When tetragonal K$_{2}$TaNbS$_{6}$ (P4/mmm, #123) is calculated with revTPSS (remark: doubtful: it includes the strain energy of another functional's geometry), the energy per atom referenced to the Pmm2 structure is -0.45 meV atom⁻¹.
When orthorhombic Ta$_{2}$O$_{5}$ (ditantalum pentoxide) (Pbam, #55) is calculated with PBE, the energy per atom referenced to the Pmm2 structure is 15.29 meV atom⁻¹.
We ran revPBE on tetragonal Pb$_{2}$ZrTiO$_{6}$ (lead zirconate titanate 50/50) (P4mm, #99) (remark: doubtful: it includes the strain energy of another functional's geometry) and found that its energy per atom referenced to the Pmm2 structure is -5.91 meV atom⁻¹.
When tetragonal Sr$_{2}$SnPbO$_{6}$ (P4mm, #99) is calculated with PBEsol, the energy per atom referenced to the Pmm2 structure is -0.54 meV atom⁻¹.
We ran PBEsol on Nb2O5 (I4/mmm) and found that its energy per atom referenced to the Pmm2 structure is 96.19 meV atom⁻¹.
When rhombohedral Pb$_{2}$HfTiO$_{6}$ (R3m, #160) is calculated with r2SCAN (remark: doubtful: it includes the strain energy of another functional's geometry), the energy per atom referenced to the Pmm2 structure is 1.95 meV atom⁻¹.
When MgZnO2 (P3m1) is calculated with RPBE (remark: doubtful: it includes the strain energy of another functional's geometry), the energy per atom referenced to the Pmm2 structure is -61.85 meV atom⁻¹.
When orthorhombic BaSrZr$_{2}$O$_{6}$ (Cmmm, #65) is calculated with r2SCAN, the energy per atom referenced to the Pmm2 structure is -3.14 meV atom⁻¹.